Simulation summary

| Crystal | Space group | Case | lab value | Functional | Remark | Result |
|---|---|---|---|---|---|---|
| SnZnCdSe4 | No. 82 | neutral missing Sn atom, 35 atoms per supercell, pure elements as reference | - | AM05 | doubtful: it includes the strain energy of another functional's geometry | formation energy 3.6 eV |
| Ti4Mo3 | R-3m | (0001) surface, 12.8 Å film | - | r²SCAN | - | electronic DOS in a window of about ±0.2 eV centered on the Fermi energy 1.411 states/eV per atom |
| (110) AgRuScY surface | No. 99 | 4.7 Å thick | - | HSE12s+SOC | - | electron work function 3.4 eV |
| MgBi2Te4 | R-3m | sheet, 1 layer | - | GAM | - | ionization potential (IP) 5.0 eV |
| (001) La2Sb surface | No. 62 | 5.2 Å thick | bulk La2Sb (I4/mmm): band gap = 0 eV (a metal, no gap) | HSE06 | - | calculated bandgap energy 0.0 eV |
| Hf6PdGa2 | P-62m | (10-10) surface, 20.2 Å film | - | LDA | - | electronic DOS in a window of about ±0.2 eV centered on the Fermi energy 1.079 states/eV per atom |
| Pt2PuSi2 | No. 129 | Ga at the Si position (4-fold site), doped with 25% gallium | - | HSE06 | not the ground state | electronic DOS in a window of about ±0.4 eV centered on the Fermi energy 0.416 states/eV per atom; spin polarisation near the Fermi level 2.39 %; net spin magnetic moment per cell 10.69 μ_B; largest on-site spin moment 4.918 μ_B |
| AgPd14Mn | No. 123 | neutral B interstitial, 32 atoms per supercell, pure elements as reference | - | PBEsol | - | formation energy -1.1 eV |
| stannite HgCu2SiTe4 | No. 121 | Nb at the Cu position, substituted fraction x = 1/8 | - | AK13 | doubtful: the moment doesn't fit the electron count, so bands are partly filled on this k-mesh | net spin magnetic moment per cell 1.488 μ_B; largest on-site spin moment 1.018 μ_B |
| Ga4Si2TeSe | No. 82 | - | - | PET-OMAD-S (machine-learned potential) | - | B_0 57 GPa |
| Pb3Se2S | No. 63 | - | - | SOGGA | - | elastic Debye temperature θ_D 186.4 K |
| BaPdO3 | P63mc | (10-10) surface, 14.7 Å film | - | r2SCAN+D3(BJ) | - | ionization potential (IP) 4.0 eV |